First-principles data

Crystal  Symmetry  Case  Theory  Remark  Result
dried a-SiO₂ slab with a free OH coverage of 1.4 nm⁻² and strained Si exposed at the surface  -  C atom (bonded to 3 H and O; one of 3 alike) of intact adsorbed Si(nPr)(OMe)3, surface concentration Γ = 0.69 nm⁻²  PBEsol ΔSCF on r2SCAN+rVV10 geometries  not checked against measurements; one small patch, and a learned potential made the glass; the surface is metastable, as it has a lower form  core-level C 1s binding-energy shift (relative to C bonded to 3 H and O in gaseous Si(nPr)(OMe)3, a mean over 3 such atoms) 0.64 eV
Ir(111) with a quarter monolayer of O adsorbed at fcc hollows in a (2×2) pattern  -  C atom (in C7H9Ru; bonded to H, 2 C and Ru; one of 4 alike) of the adsorbed product of the step Ru(EtCp)2 → Ru(EtCp)* + EtCp*, surface concentration Γ = 0.98 nm⁻²  RPBE ΔSCF on r2SCAN+rVV10 geometries  not checked against measurements; the product may have lower forms  core-level C 1s binding-energy shift (relative to C bonded to H, 2 C and Ru in gaseous Ru(EtCp)2, the lower in binding energy of 2 such, after adding the adsorbate-free surface's work function) 0.12 eV
bare β-Ga₂O₃ (010) surface  -  C atom (bonded to O and 2 C, and to O of the surface) of intact adsorbed hexafluoroacetylacetone (enol), surface concentration Γ = 0.73 nm⁻²  PBEsol ΔSCF on r2SCAN+rVV10 geometries  not checked against measurements; the surface is metastable, as it has a lower form; at best metastable, as a reacted form is lower; a bond of the surface opens  ΔE_B(C 1s) vs. C bonded to O and 2 C in Hhfac(g) (heavy-neighbor distances 1.23, 1.43 and 1.54 Å) 0.10 eV
adsorbate-free Si(100) with buckled Si-Si dimers in a p(2×2) arrangement  -  C atom (in C12H29N3Ta; bonded to 3 H and C; 4.4 Å above the adsorbate-free surface's top heavy atom; one of 5 alike) of reacted Ta(NtBu)(NEt2)3 (split into C12H29N3Ta (on Si) and C4H10N (on Si)), surface concentration Γ = 0.42 nm⁻²  r2SCAN ΔSCF on r2SCAN+rVV10 geometries  not checked against measurements; other products may be lower  core-level C 1s binding-energy shift (relative to C bonded to 3 H and C in gaseous Ta(NtBu)(NEt2)3, a weighted mean over 9 such atoms) 0.70 eV; initial-state part of the C 1s shift (relative to C bonded to 3 H and C in gaseous Ta(NtBu)(NEt2)3, a weighted mean over 9 such atoms) 1.78 eV; final-state (screening) part of the C 1s shift (relative to C bonded to 3 H and C in gaseous Ta(NtBu)(NEt2)3, a weighted mean over 9 such atoms) -1.08 eV
Ru(0001) (clean surface)  -  C atom (bonded to 2 H and 2 C; one of 2 alike) of intact adsorbed BuOH, surface concentration Γ = 0.99 nm⁻²  RPBE ΔSCF on r2SCAN+rVV10 geometries  not checked against measurements  core-level C 1s binding-energy shift (relative to C bonded to 2 H and 2 C in gaseous BuOH, a mean over 2 such atoms, after adding the adsorbate-free surface's work function) -0.92 eV
unfunctionalized (0001) face of hexagonal La₂O₃  -  C atom (bonded to H and 2 O, and to O of the surface) of intact adsorbed HCOOH, surface concentration Γ = 0.83 nm⁻²  PBEsol ΔSCF on r2SCAN+rVV10 geometries  not checked against measurements; at best metastable, as a reacted form is lower; a bond of the surface opens; a little less sure, as it converged slowly  C 1s XPS chemical shift with respect to C bound to H and 2 O in gas-phase HCOOH -2.56 eV
4H-SiC  P63mc  Sc on Si's site next to Ti on Si's site, 4H polytype, charge -1, on the Si site with 4 C at 1.88 to 1.89 Å, atom: C with 2 Si at 1.81 to 1.82 Å, 1 Ti at 1.92 Å and 1 Sc at 2.10 Å, 1.9 Å from the defect  r2SCAN ΔSCF  such values missed their lab check  C 1s core-level shift relative to the same site in the perfect crystal -1.59 eV; C 1s core-level binding energy shift relative to the average over C sites in the perfect crystal -1.62 eV; initial-state term of ΔE_B(C 1s) (defective minus perfect crystal, same site) -1.33 eV; ΔE_B(C 1s) due to final-state effects (vs. the same site in the pristine host) -0.26 eV
(101̄0) surface of β-Si₃N₄ with NH₂ and NH coverages of 4.5 and 4.5 nm⁻²  -  C atom (in C5H7O2, which has no bond to the surface; bonded to H and 2 C) of reacted acetylacetone (enol) (split into C5H7O2 (with no bond to the surface) and H (on N)), surface concentration Γ = 0.76 nm⁻²  HSE06 ΔSCF on r2SCAN+rVV10 geometries  not checked against measurements; other products may be lower  ΔBE(C 1s) vs. C bonded to H and 2 C in Hacac(g) -2.10 eV
fluorinated bixbyite Y₂O₃(111) at a bridging F coverage of 3.1 nm⁻²  -  C atom (in C2H3O2; bonded to 2 O and C) of reacted acetic acid (split into C2H3O2 (on Y) and H (on O)), surface concentration Γ = 0.52 nm⁻²  HSE06 ΔSCF on r2SCAN+rVV10 geometries  not checked against measurements; other products may be lower; less sure, as electrons probably drifted into a level that the hole pulls down  chemical shift ΔE_b of the carbon 1s binding energy relative to carbon bonded to 2 oxygen atoms and to carbon in AcOH vapour -1.64 eV
bare GaN(10-10)  -  C atom (bonded to 3 H and Si; one of 3 alike) of intact adsorbed SiMe3(NMe2), coverage 1.01 per nm²  PBEsol ΔSCF on r2SCAN+rVV10 geometries  not checked against measurements; at best metastable, as a reacted form is lower  C 1s core-level shift relative to C bonded to 3 H and one Si in gas-phase SiMe3(NMe2) -0.39 eV
Cu(111) (clean surface)  -  C atom (bonded to 3 H and C; 3.5 Å above the adsorbate-free surface's top heavy atom; one of 3 alike) of intact adsorbed Si(OEt)4, surface concentration Γ = 0.67 nm⁻²  r2SCAN ΔSCF on r2SCAN+rVV10 geometries  not checked against measurements  core-level C 1s binding-energy shift (relative to C bonded to 3 H and C in gaseous Si(OEt)4, after adding the adsorbate-free surface's work function) -0.43 eV; initial-state part of the C 1s shift (relative to C bonded to 3 H and C in gaseous Si(OEt)4, after adding the adsorbate-free surface's work function) 1.37 eV; final-state (screening) part of the C 1s shift (relative to C bonded to 3 H and C in gaseous Si(OEt)4, after adding the adsorbate-free surface's work function) -1.80 eV
Mo(110), with half a layer of O in threefold hollows (2×1)  -  C atom (bonded to 3 H and C; C-C 1.51 Å) of intact adsorbed Hf(NEtMe)4, coverage 0.55 per nm²  r2SCAN ΔSCF on r2SCAN+rVV10 geometries  not checked against measurements; at best metastable, as a reacted form is lower  core-level C 1s binding-energy shift (relative to C bonded to 3 H and C in gaseous Hf(NEtMe)4, after adding the adsorbate-free surface's work function) -0.82 eV; initial-state part of the C 1s shift (relative to C bonded to 3 H and C in gaseous Hf(NEtMe)4, after adding the adsorbate-free surface's work function) 1.57 eV; final-state (screening) part of the C 1s shift (relative to C bonded to 3 H and C in gaseous Hf(NEtMe)4, after adding the adsorbate-free surface's work function) -2.39 eV
(100) surface of Si₀.₅Ge₀.₅ with each dimer capped by OH at silicon and H at germanium, the groups alternating sides along the row  -  C atom (in C5H13AlO; bonded to 3 H and Al; one of 2 alike) of reacted AlMe2(OiPr) (turned into C5H14AlO2 (with OH from the slab, on Si)), surface concentration Γ = 0.82 nm⁻²  PBEsol ΔSCF on r2SCAN+rVV10 geometries  not checked against measurements; one random arrangement of the alloy; other products may be lower  C 1s BE shift from the gas-phase DMAI value for C with bonds to 3 H and Al -1.77 eV
bare Rh(111)  -  C atom (bonded to H and 2 C, and to Rh of the surface; one of 3 alike) of intact adsorbed pyridine, coverage 1.01 per nm²  PBEsol ΔSCF on r2SCAN+rVV10 geometries  not checked against measurements  core-level C 1s binding-energy shift (relative to C bonded to H and 2 C in gaseous pyridine, a mean over 3 such atoms, after adding the adsorbate-free surface's work function) -1.35 eV
Al(111) (clean surface)  -  C atom (in C3H9Pt; bonded to 3 H and Pt; C-Pt 2.13 Å; one of 2 alike) of reacted Pt(MeCp)Me3 (split into C3H9Pt (on Al) and C6H7 (on Al)), surface concentration Γ = 0.91 nm⁻²  PBEsol ΔSCF on r2SCAN+rVV10 geometries  not checked against measurements; other products may be lower  C 1s binding energy plus the adsorbate-free surface's work function, minus the 1s binding energy of C bonded to 3 H and Pt in gas-phase Pt(MeCp)Me3 -1.72 eV
Ge(100)(2×1) with 0.5 ML OH and 0.5 ML H paired on each dimer, with OH confined to one side of the row  -  C atom (in C2H5Zn; bonded to 2 H, C and Zn) of the adsorbed product of the step O-H* + ZnEt2 → O-ZnEt* + C2H6, surface concentration Γ = 0.78 nm⁻²  PBEsol ΔSCF on r2SCAN+rVV10 geometries  not checked against measurements; the product may have lower forms  ΔE_B(C 1s) vs. C bonded to 2 H, C and Zn in the free ZnEt2 molecule -1.04 eV
clean AlN(101̄0) surface  -  C atom (in C4H12NSi; bonded to 3 H and N; one of 2 alike) of reacted SiMe2(NMe2)2 (split into C4H12NSi (on Al and N) and C2H6N (on Al)), surface concentration Γ = 1.08 nm⁻²  PBEsol ΔSCF on r2SCAN+rVV10 geometries  not checked against measurements; other products may be lower  change in C 1s binding energy from that of C bonded to one N and 3 H in bis(dimethylamino)dimethylsilane vapour -0.09 eV
a-Al₂O₃ with OH coverage of 7.2 nm⁻²  -  C atom (bonded to H, 2 C and Ru; one of 5 alike) of intact adsorbed RuCpEt(CO)2, surface concentration Γ = 0.90 nm⁻²  HSE06 ΔSCF on r2SCAN+rVV10 geometries  not checked against measurements; one small patch, and a learned potential made the glass; the surface is metastable, as it has a lower form  core-level C 1s binding-energy shift (relative to C bonded to H, 2 C and Ru in gaseous RuCpEt(CO)2) -0.45 eV
Ta(110) (clean surface)  -  C atom (in C5H5; bonded to H and 2 C, and to Ta of the surface) of the adsorbed product of the step RuCp2 → Ru(C5H5)* + C5H5*, surface concentration Γ = 0.81 nm⁻²  RPBE ΔSCF on r2SCAN+rVV10 geometries  not checked against measurements; the product may have lower forms  vacuum-referenced C 1s binding-energy shift (work function of the adsorbate-free surface added) vs. C bonded to H, 2 C and Ru in gas-phase bis(cyclopentadienyl)ruthenium -1.46 eV
4H-SiC with SiO₂ films on its polar faces (model 4)  -  C atom (bonded to 1 C at 1.65 Å and 3 Si at 1.91 to 1.94 Å; 1.3 Å from the defect's centre; 1.3 Å into the 4H-SiC from the interface at the Si face (0001) of 4H-SiC) at a regular C-C bond with added O (charge 0; 0.5 Å into the 4H-SiC from the interface at the Si face (0001) of 4H-SiC) in a stack  HSE06 ΔSCF  atoms' shifts narrowly missed their lab check; one small model of the interface; a bond of the stack has broken; the named bond stays whole, and another breaks  C 1s XPS chemical shift from the mean binding energy in the defect-free 4H-SiC interior 0.70 eV
clean RuAl(110) surface  -  C atom (in C10H9Co2O4; bonded to O and Co, and to 2 Ru and Al of the surface) of reacted dicobalt hexacarbonyl tert-butylacetylene (split into C10H9Co2O4 (on Al and Ru), 2 × CO (on Ru) and H (on Ru)), surface concentration Γ = 1.00 nm⁻²  RPBE ΔSCF on r2SCAN+rVV10 geometries  not checked against measurements; other products may be lower  core-level C 1s binding-energy shift (relative to C bonded to O and Co in gaseous CCTBA, a mean over 6 such atoms, after adding the adsorbate-free surface's work function) -2.93 eV
clean TiN(100) surface  -  C atom (in C10H24N3W; bonded to 3 H and C; one of 6 alike) of the adsorbed product of the step W(NtBu)2(NMe2)2 → W(NtBu)2(NMe2)* + NMe2*, surface concentration Γ = 0.86 nm⁻²  RPBE ΔSCF on r2SCAN+rVV10 geometries  not checked against measurements; the product may have lower forms; the hole is probably overscreened in this small cell  core-level C 1s binding-energy shift (relative to C bonded to 3 H and C in gaseous W(NtBu)2(NMe2)2, after adding the adsorbate-free surface's work function) -1.67 eV
surface-hydroxylated m-HfO₂(001) (7.6 OH_br/nm²)  -  C atom (in C4H13HfN2O; bonded to 3 H and N; one of 4 alike) of the adsorbed product of the step O-Hf(NMe2)3* + H2O → O-Hf(NMe2)2(OH)* + HNMe2 (earlier: Hf(NMe2)4 binds at O-H and loses NMe2 as HNMe2), surface concentration Γ = 0.95 nm⁻²  HSE06 ΔSCF on r2SCAN+rVV10 geometries  not checked against measurements; the product may have lower forms  core-level C 1s binding-energy shift relative to C bonded to 3 H and N in gaseous Hf(NMe2)4, a mean over 8 such atoms -0.37 eV
bare Ag(111)  -  C atom (in C2H5Zn; bonded to 2 H, C and Zn) of the adsorbed product of the step ZnEt2 → ZnEt* + Et*, coverage 0.87 per nm²  RPBE ΔSCF on r2SCAN+rVV10 geometries  not checked against measurements; the product may have lower forms  core-level C 1s binding-energy shift (relative to C bonded to 2 H, C and Zn in gaseous ZnEt2, after adding the adsorbate-free surface's work function) -1.83 eV